NbSi4W2Zr (space group Pm) by r²SCAN => average distance from Nb to its 7 nearest neighbors 2.659 Å
BiITe (space group P63mc), two-dimensional (2D) nanosheet, 4 layers by r2SCAN+D3(BJ) => energy of cleavage 0.28 J/m²
HfTiSn2S8 (space group P1) by PBE+D3(BJ) => electronic DOS in a window of about ±0.4 eV centered on the Fermi energy 0.149 states/eV per atom
CGa2O (space group P3m1), (11-20) face, 5.0 Å film by BLYP => work function 4.62 eV
BrKO3 (space group R3m), (11-20) face, 9.1 Å film by r²SCAN => electron affinity 2.06 eV
Cd5HgS6 (space group Cm), (010) face, 18.9 Å film by GGA-PBE => VBM depth below vacuum 5.84 eV
La4O3STe2 (space group C222) by GGA-PBEsol (remark: doubtful) => effective mass of electrons 0.54 m₀
Si11Sn (space group Cm) by GGA-PBEsol => formation energy 0.05 eV atom⁻¹
AlMnY, (100) thin film, about 10 Å thick (on the ordered crystal's own axes), with As for the outermost Al by r²SCAN => total magnetic moment per atom 1.20 μB/atom
AlCNb2 MAX phase by r²SCAN => cell volume per atom 14.5 Å³ per atom
orthorhombic GeS, two-dimensional (2D) nanosheet, 2 layers by vdW-DF-C09 => harmonic average of the effective mass of holes over crystal directions 0.320 m₀
Li3SrGaTe4 (space group P-43m), neutral Te vacancy, 36-atom cell, from the pure elements by GGA-PBE => formation enthalpy 1.41 eV
hexagonal diamond Sn (space group P63/mmc) by r²SCAN => lattice parameter along the a axis 4.628 Å, unit-cell parameter c 7.621 Å, density 5.577 g/cm3, average nearest-neighbor distance 2.839 Å, closest contact distance among atoms other than hydrogen 2.839 Å; vs experimental value: Sn (white (β), I41/amd): density 7.28 g/cm³ (298 K)
γ-InSe (space group R3m), Ga-on-In substitution (Ga_In) (site 1 of 2), 1 in 14 by PBE+D3(BJ) (remark: doubtful) => energy of substitution -0.09 eV
GaGeO7ScSi (space group P1), Sn-on-Ge substitution (Sn_Ge), 1 in 4 by LDA (remark: doubtful: it includes the strain energy of another functional's geometry) => energy of substitution 0.71 eV
altaite (PbTe), (110) face, 11.5 Å film by HSE => electron affinity 4.18 eV; vs experimental value: PbTe (Fm-3m): electron affinity 4.6 eV
cubic perovskite CsF3Mg by GGA-PBEsol => orientationally averaged electronic relative permittivity ε_r,∞ 2.492, long-wavelength refractive index n_∞ averaged over polarisation directions 1.579, Δn (n_e − n_o) 0.000
CGePbSi (space group R3m), (11-20) face, 5.7 Å film by GGA-PBE (remark: doubtful: it includes the strain energy of another functional's geometry) => surface energy 0.90 J/m²
Be2BiI (space group P3m1), (11-20) face, 8.2 Å film by GGA-PBE (remark: doubtful: the cells may differ in a second way, such as a distortion that only some of them made, so their differences needn't come from the stated change) => electron affinity 3.68 eV
ordered KBr0.5Cl0.5 (space group P4/mmm) by HSE => theoretical widest DOS gap near the Fermi level E_F 6.042 eV, theoretical gap between the highest occupied and lowest unoccupied levels 6.042 eV
Co2GeNiSi (space group P-6m2) by PET-OMat-S (machine-learned potential) (remark: without LO-TO splitting) => highest Γ-point phonon frequency 457 cm^-1
NbO4W (space group Cmmm), (010) face, 3.5 Å film by PET-MAD-S 1.6 (machine-learned potential) => surface energy 1.58 J/m²
CuIn4Li (space group I422), (100) face, 13.5 Å film by GGA-PBE (remark: doubtful) => electronic DOS in a window of about ±0.2 eV centered on the Fermi energy 0.412 states/eV per atom
MgO4Sn3 (space group Pmm2), neutral O vacancy (V_O) (next to 2 Mg and 2 Sn), 32-atom cell, from the pure elements by rev-vdW-DF2 => formation enthalpy 5.04 eV